First-principles data

[r2SCAN ΔSCF] a-InGaZnO (In:Ga:Zn = 1:3:6), O atom (neighbours Ga at 1.86 Å (which has 4 O), Zn at 1.97 Å (5 O), Zn at 2.03 Å (4 O), Zn at 2.07 Å (4 O)), pristine structure from quench run 6 (remark: not checked against measurements; a learned potential made the glass): ΔE_B(O 1s) with respect to the pristine-film O average = 0.01 eV
[rev-vdW-DF2] single Ti adatom on clean GaAs(110) (remark: the same calculation in r2SCAN+rVV10 missed its lab check on metal adatoms; the adatom is metastable, as it's lower once it enters or rearranges the surface; it lies within the top layers, so is no ordinary adatom; functionals disagree on its spin): adatom binding energy relative to the free atom (negative = bound) = -4.335 eV